α-cristobalite SiO₂(101) surface with 4.9 single silanol groups/nm², reaction O-InMe(dmp)* + H2O → O-In(OH)(dmp)* + CH4 (co-reactant's ligand exchange; following O-H* + InMe2(dmp) → O-InMe(dmp)* + CH4; the grafted In is bonded to one O of the surface; dmp = 3-dimethylaminopropyl), 1.63 nm² supercell by RPBE//r²SCAN+rVV10 (remark: not checked against measurements) → initial-state adsorption energy ΔE_ads (negative if energetically favourable) -0.34 eV, energy of reaction ΔEr (reactants and products both separated) -0.90 eV, ΔE_rxn (separated reactants → separated products, best site found) -1.14 eV, reaction energy ΔEr before product desorption, referenced to the separated reactants -0.81 eV, desorption energy of the gas-phase product -0.09 eV
amorphous Si3N4 with 4.3 NH2 and 4.3 NH per nm², etch step (*N)Si(OH)3 + H2O(g) → *NH + Si(OH)4(g) (H2O breaking the last Si-N back bond; once the site has reacted with 2 H2O), at the Si that starts bonded to O at 1.63, O at 1.64, O at 1.64 and N at 1.71 Å, whose 1.71 Å bond breaks, 1.16 nm² cell by r²SCAN+rVV10 (remark: not checked against measurements; one patch of a glass that a learned potential made; one site of one small amorphous model; the surface is metastable, as it has a lower form) → binding energy of the reactant to the surface (negative if bound) -0.69 eV